First-principles data

Within DFT-HSE06, near-interface regular In–O bond, a-HfO₂ on a-In₂O₃ (0.5 Å into the amorphous In2O3 from interface 1, total charge 0, reaction: among the atoms of In-O + H2, a step that breaks In-O, In-O, In-O, In-O, In-O, In-O and H-H and forms In-O, In-O, In-O, In-H, In-H, In-O, In-O, In-O and O-H) (remark: one path at one site in one model; a more direct path may be much lower; may include a change elsewhere in the stack; not checked against measurements) is found to have an ETS − E(site⁰) − E(H₂, gas) of 2.01 eV.
near-interface regular Al–O bond, a-Al₂O₃ on a-InGaZnO₄ (0.8 Å into the amorphous Al2O3 from interface 2, total charge 0, reaction: Al-O + H2 → Al-H + H-O) was studied in RPBE (remark: one path at one site in one model; a doubtful saddle; no saddle lies above both ends; not checked against measurements), where its ETS − E(site⁰) − E(H₂, gas) equals 1.69 eV.